When an O atom (bonded to 1 Ga and 2 Zn; 3.59 Å from the defect) at an O vacancy holding one H (charge +1; as H on metal; the missing O was bonded to 1 In and 3 Zn; nearest metals Zn at 1.7 Å, Zn at 1.9 Å, In at 2.2 Å, Zn at 2.5 Å and Ga at 3.6 Å) in a-In–Ga–Zn–O with cation ratio In:Ga:Zn = 1:1:4 is calculated with LAK on r2SCAN geometries (remark: such values missed their lab check; a learned potential made the glass; the sign means little, as η is near 1), the ¹⁷O quadrupolar coupling constant C_Q is -4.41 MHz.
When an O atom (bonded to 2 In and 2 Zn at 1.94 to 2.32 Å) in reduced-density amorphous InGaZnO4 (ρ = 5.53 g cm⁻³) (undefected host, quenched structure no. 4) is calculated with r2SCAN with semicore states (remark: such values missed their lab check; a learned potential made the glass; the sign means little, as η is near 1), the ¹⁷O quadrupolar coupling constant C_Q is 1.01 MHz.